Task: estimate the r2SCAN+rVV10 result for the reaction La-O + H2S → La-SH + H-O of one molecule with one La-O bond in a-La₂Si₂O₇ (single site chosen for a low-energy TS and product: bond length 2.64 Å, La under attack bound to 9 O, departing O bound to 3 La with angles of 95° and 138° to that bond) (remark: this method missed its lab check on reaction energies; a learned potential made the glass; other bonds change too; the search is unsure in glasses with a metal; the attacked bond doesn't fully break).
Answer: Δ_rG at 25 °C and gas partial pressures of 1 bar each -0.60 eV, Δ_rG at 400 °C and gas partial pressures of 1 bar each 0.01 eV and Δ_rG at 900 °C and gas partial pressures of 1 bar each 0.76 eV

Q: What does optB86b-vdW give for a bilayer of GaSe-type In2SeTe (Se-In-In-Te from the bottom) in AbbA BaaB stacking (stacking notation starts at the bottom, capitals mark anions) (remark: not checked against measurements)?
A: The electrostatic potential of the top vacuum region relative to the bottom one is 507.5 mV, the rigid-layer shear mode frequency is 11.3 1/cm and the rigid-layer LBM frequency is 22.4 1/cm.

Q: What does transition-state theory with Eckart tunneling on ωB97M-V//ωB97X-D3(BJ) give for the homogeneous gas reaction in which Pt(CH₃)₂F₄ and Al(CH₃)₃ swap ligands to yield Pt(CH₃)₃F₃ and Al(CH₃)₂F (remark: not checked against measurements; the pair may be trapped as a complex)?
A: The common logarithm of the limiting high-pressure reaction probability per collision at 100 °C is -12.7, the common logarithm of the limiting high-pressure reaction probability per collision at 200 °C is -11.4, the common logarithm of the limiting high-pressure reaction probability per collision at 300 °C is -10.6 and the common logarithm of the limiting high-pressure reaction probability per collision at 400 °C is -9.9.

Q: What does DFT-LDA give for monoclinic (P21/c) HfO2 with uncompensated vacancies on 3.12% of the O sites (clamped to the polar phase's (001) plane at -2% biaxial strain, in its own lowest orientation, Hf32O62 cell) (remark: not checked against measurements)?
A: The film energy relative to the polar orthorhombic phase (Pca2_1) film is -34.1 meV per formula unit.

Q: What does HSE06 hybrid DFT give for interstitial iridium (Irᵢ) in alpha-aluminium oxide (charge 0, spin 1/2, about C1 symmetry, nucleus: O with 4 Al at 1.91 to 2.04 Å and 1 Ir at 2.36 Å, 2.36 Å from the atom with the most spin) (remark: this charge is never the stable one)?
A: The isotropic hyperfine interaction with the oxygen-17 nucleus is -69.4 MHz, the A_dip(¹⁷O) (A∥ = A_iso + 2A_dip) is -9.86 MHz, the oxygen-17 quadrupole coupling constant (QCC) is 2.12 MHz, the electric field gradient asymmetry parameter is 0.67, the Voronoi atomic spin population ρ is 0.069 electrons and the PAW-sphere s spin population of the atom is 0.008 electrons.

Q: What does r2SCAN+rVV10 give for the removal of one surface atom as AuCl3(g) on bare Au(100) following chlorine adsorption, 17.8 × 10¹⁴ cm⁻² Cl added (1.34 nm² slab cell) (remark: not checked against measurements; a lower structure may exist; a rebuilt layer, which a real surface needn't reach; an upper bound)?
A: The minimum removal energy over the sites sampled, any ligands coming from the surface is 2.58 eV.

Task: estimate the DFT (PBEsol) result for diffusion of H along the Rh(111)–β-Si₃N₄(0001) coincidence boundary (25:3 surface unit cells, twist angle 30°, in-plane strain in Si₃N₄ of 2% and 2%) (remark: the same calculation in r2SCAN missed its lab check; an idealized interface).
Answer: E_m of interstitial H along [-101] 0.67 eV and E_m of interstitial H along [1-21] 0.67 eV

Task: estimate the HSE06 on r2SCAN geometries result for the metal with the most spin at an O vacancy holding one H (charge 0; with one electron trapped on metals) in amorphous Ga-Zn oxide (Ga:Zn = 1:2) (remark: not checked against measurements; a learned potential made the glass; the isotropic part lacks core polarization; such forms are almost never the stable ones; some sites may ionize in a larger cell; some sites aren't minima in HSE06).
Answer: mean ⁶⁷Zn Fermi-contact hyperfine coupling across 8 sites where that is Zn 460 MHz, isotropic ⁶⁷Zn hyperfine coupling, lowest of 8 sites where that is Zn 304 MHz, ⁶⁷Zn isotropic hyperfine interaction, maximum over 8 Zn sites 723 MHz and ⁶⁷Zn isotropic hyperfine constant a_iso, 1σ over 8 sites where that metal is Zn 172 MHz

Task: estimate the HSE06-D3(BJ) result for the band of the Si-O stretch of OH bonded to Si (mixed with the motion of the slab's own bonds; the lower in wavenumber of 2 such; 3 modes per cell) on amorphous SiO₂ surface carrying 4.1 × 10¹⁴ OH/cm² (1.5 nm² per periodic cell) (remark: one small patch, and a learned potential made the glass).
Answer: d_avg of the bonds involved in the stretching mode 1.624 angstrom

Q: What does harmonic transition-state theory on r2SCAN+rVV10//rev-vdW-DF2 give for the reaction CoH(PF₃)₄* → CoH(PF₃)₃* + PF₃* on the Co/Si termination of CoSi(100) precovered by N(CH₃)₂ at 2.6 per nm² (slab cell with a surface area of 1.56 nm²) (remark: the same calculation in rev-vdW-DF2 missed its lab check on clean surfaces' barriers; the energy of spin polarization is rev-vdW-DF2's; only an estimate, as no saddle converged; the slab's lower magnetic state isn't used; may be too fast, as any rise to the separated fragments isn't counted)?
A: The log10 of the probability of reaction per impinging gas molecule at 300 °C, provided the layer does not block it is -9.0.

Task: estimate the HSE06-D3(BJ)//r2SCAN+rVV10 result for the reaction GeCl4(g) → GeCl3* + Cl* (dissociative adsorption) at the two atoms of one dimer (bare Ge and bare Ge) on otherwise hydrogen-covered germanium (001)-(2×1) surface (in-plane supercell area 2.56 nm²) (remark: r2SCAN+rVV10 missed its lab check on barriers).
Answer: activation energy from the adsorbed state 0.25 eV, E_TS relative to separated reactants -0.38 eV, ΔE‡_rev 2.38 eV and max(E_j − E_i) over all states i and later states j of the reaction path 0.25 eV

Task: estimate the ωB97X-D3(BJ) result for gaseous IrH(CH3)Cl(CO)2.
Answer: permanent dipole moment 3.36 D

Q: What does harmonic transition-state theory on optB88-vdW//rev-vdW-DF2 give for *SiClI₂ → *SiClI + *I on the Co/Si-terminated CoSi₂(110) facet (remark: the same calculation in rev-vdW-DF2 missed its lab check on barriers; the saddle has no imaginary mode on a rigid slab)?
A: The log10 k_f(200 °C) in s⁻¹ is 11.2, the log10 k_f(300 °C) in s⁻¹ is 11.4, the log10 k_f(400 °C) in s⁻¹ is 11.6 and the log10 of the backward rate constant in site⁻¹ s⁻¹ at 300 °C and unit coverages is 9.6.

Q: What does RPBE//rev-vdW-DF2 give for the reaction CH3CH2NCH2* → CH2CH2NCH2* + H* on Al-terminated Ni2Al3(10-11) (remark: not checked against measurements)?
A: The ΔE_rxn (species adsorbed separately) is 0.34 eV.

Q: What does r2SCAN+rVV10 give for an N atom (bonded to H and 2 C, and to Ti of the surface) of intact adsorbed HNMe2 on OH-terminated anatase TiO₂(001) (4.7 terminal OH nm⁻²) (adsorbed at a surface density of 0.78 × 10¹⁴ per cm²) (remark: the real surface's full reconstruction is left out; at best metastable, as a reacted form is lower)?
A: The d_N-H is 1.02 angstrom, the d_N-C is 1.47 angstrom, the N(adsorbate)-Ti(surface) bond distance is 2.26 angstrom and the height above the topmost non-hydrogen atom of the adsorbate-free surface is 0.6 angstrom.

Task: estimate the ωB97M-V//ωB97X-D3(BJ) result for the gas-phase protolysis TaH3Cp2 + CH3OH → TaH2(CH3O)Cp2 + H2.
Answer: Eckart tunnelling factor κ at 100 °C for the highest TS 1.5, Eckart tunnelling factor κ at 200 °C for the highest TS 1.3, Eckart tunnelling factor κ at 300 °C for the highest TS 1.2 and Eckart tunnelling factor κ at 400 °C for the highest TS 1.1